Calculated properties

When NiAs-type barium oxide (space group P63/mmc) (compare: structure) is calculated with BEEF-vdW against the same structure, the energy in BEEF-vdW above the lower structure in its try's report is 31 meV per atom. When LiTlO2 (space group I41/amd) (compare: structure) is calculated with BEEF-vdW against the same structure, the energy in BEEF-vdW above the lower structure in its try's report is 57 meV per atom. When zavaritskite (bismuth oxyfluoride) (space group P4/nmm) (compare: structure) is calculated with BEEF-vdW against the same structure, the energy in BEEF-vdW above the lower structure in its try's report is 9 meV per atom. When zircon-type YAsO4 (space group I41/amd) (compare: structure) is calculated with BEEF-vdW against the same structure, the energy in BEEF-vdW above the lower structure in its try's report is -28 meV per atom. We ran BEEF-vdW against the same structure on HfAuAl (space group F-43m) (compare: structure) and found that its energy in BEEF-vdW above the lower structure in its try's report is 93 meV per atom. When B2 NiGa (space group Pm-3m) (compare: structure) is calculated with BEEF-vdW against the same structure, the energy in BEEF-vdW above the lower structure in its try's report is 38 meV per atom. We ran BEEF-vdW against the same structure on CsCl-type RuSi (space group Pm-3m) (compare: structure) and found that its energy in BEEF-vdW above the lower structure in its try's report is -1 meV per atom.